First-principles data

ordered ZrI$_{0.5}$Br$_{0.5}$Cl (P$\bar{1}$, triclinic)
functional: HSE06
calculated smallest direct band-gap energy E$_{g}$,dir: 1.09 eV

Cu₂ZnB₂S₅ (P2₁, no. 4), no spin
functional: r²SCAN
calculated smallest direct band-gap energy E$_{g}$,dir: 1.25 eV